LaLuAl2O6 [R3], -0.5% biaxial strain in the (0001) plane by DFT-PBE (remark: doubtful) → hole mass (harmonic mean over directions) 1.624 m_e
rhombohedral SnHf₅N₈ [#166] by DFT-PBEsol → hole mass (harmonic mean over directions) 0.633 m_e
tetragonal Sr₂HfSnO₆ [#87] by LDA+U (remark: doubtful) → hole mass (harmonic mean over directions) 2.109 m_e
cubic Cu₄NBr [#215] by PBE+U → hole mass (harmonic mean over directions) 0.916 m_e
rhombohedral ordered ZnIn₀.₅Al₁.₅O₄ [#166], at p = 4 GPa by DFT-r2SCAN → hole mass (harmonic mean over directions) 1.753 m_e
trigonal PbMgSeTe [#156] by r²SCAN+rVV10 → hole mass (harmonic mean over directions) 0.483 m_e
α-TiNBr, (001) plane strained biaxially by +0.75% by DFT (LDA) → hole mass (harmonic mean over directions) 0.216 m_e, energy relative to the unstrained cell 1.485 meV/atom, mean in-plane stress, positive in tension 1.837 GPa
orthorhombic Ge₂SnTiO₆ [#38] by DFT-PBE → hole mass (harmonic mean over directions) 0.893 m_e
cubic CsCaHfNbO₆ [#216] by DFT (LDA) (remark: doubtful) → hole mass (harmonic mean over directions) 1.435 m_e
CdSnI4 [C2/m] by DFT (LDA) → hole mass (harmonic mean over directions) 0.828 m_e, shear modulus (Hill average) 8.53 GPa, Young's modulus (Hill average) 22.12 GPa
tetragonal ordered Al₀.₇₅In₀.₂₅N [#139], -1.2% [001] uniaxial strain by DFT-r2SCAN (remark: doubtful) → hole mass (harmonic mean over directions) 0.475 m_e
hexagonal AlBN₂ [#187], at p = 2 GPa by DFT-r2SCAN (remark: doubtful) → hole mass (harmonic mean over directions) 1.882 m_e
Bi2Sb4Se6Te3, sheet, -1.2% biaxial strain in its plane by DFT-PBE → hole mass (harmonic mean over directions) 1.073 m_e, energy relative to the unstrained cell 2.089 meV/atom, mean in-plane stress, positive in tension -0.961 N/m
monoclinic CdMnTe₂ [#8], (001) plane strained biaxially by -1.5% by DFT-PBEsol (remark: doubtful) → hole mass (harmonic mean over directions) 0.330 m_e
rhombohedral Mg₂TiGeO₆ [#146] by DFT-PBEsol → hole mass (harmonic mean over directions) 1.596 m_e
ZrSSe, atomically thin sheet by vdW-DF-C09 (remark: doubtful) → hole mass (harmonic mean over directions) 1.728 m_e
InAlSb2 [P3m1], +1% uniaxial strain along [11-20] by DFT-r2SCAN → hole mass (harmonic mean over directions) 0.139 m_e, energy relative to the unstrained cell 0.720 meV/atom, uniaxial stress, positive in tension 0.709 GPa
monoclinic SnWO₅ [#6], -2.4% [001] uniaxial strain by DFT-PBEsol (remark: doubtful) → hole mass (harmonic mean over directions) 2.040 m_e
sinoite (Si₂N₂O), +2% [100] uniaxial strain by DFT (LDA) → hole mass (harmonic mean over directions) 1.897 m_e
cubic ordered Sc₀.₇₅In₀.₂₅N [#215], (111) biaxial strain, ε_∥ = +1%, ε_⊥ = 0 by DFT-PBE (remark: doubtful) → hole mass (harmonic mean over directions) 3.637 m_e
rock-salt KBr, at p = 1 GPa by DFT (LDA) → hole mass (harmonic mean over directions) 1.005 m_e
rhombohedral ScAl₃O₆ [#146], (0001) plane strained biaxially by -0.5% by DFT-PBEsol (remark: doubtful) → hole mass (harmonic mean over directions) 2.886 m_e
MnAl₂O₄ spinel by PBEsol+U (remark: doubtful) → hole mass (harmonic mean over directions) 1.579 m_e
monoclinic Y₂SnSiO₇ [#8] by DFT-PBEsol (remark: doubtful) → hole mass (harmonic mean over directions) 2.096 m_e
orthorhombic ordered GeZr₀.₅Ti₀.₅O₃ [#38] by DFT-r2SCAN → hole mass (harmonic mean over directions) 0.776 m_e
WMo2S6 [P3m1], +1% uniaxial strain along [11-20] by GFN1-xTB (tight binding) (remark: doubtful: it relaxed to a cell whose proportions differ from the given one's by over 8%) → hole mass (harmonic mean over directions) 0.756 m_e, energy relative to the unstrained cell 0.838 meV/atom, uniaxial stress, positive in tension 1.518 GPa
rhombohedral LiTaO₃ [#167] by AM05 → hole mass (harmonic mean over directions) 1.691 m_e
KAuTe5 [Ibam] by DFT-PBE → hole mass (harmonic mean over directions) 0.380 m_e
rhombohedral YSc₂In₂N₅ [#160] by DFT-PBEsol → hole mass (harmonic mean over directions) 0.407 m_e
orthorhombic ordered SnS₁.₅Se₀.₅ [#44], +1.2% [100] uniaxial strain by DFT-r2SCAN (remark: doubtful) → hole mass (harmonic mean over directions) 0.756 m_e
rhombohedral YAlO₃ [#155] by DFT-PBEsol (remark: doubtful) → hole mass (harmonic mean over directions) 1.971 m_e
monoclinic Na₂H₃CO₄F [#11] by PBE+D3(BJ) (remark: doubtful) → hole mass (harmonic mean over directions) 5.653 m_e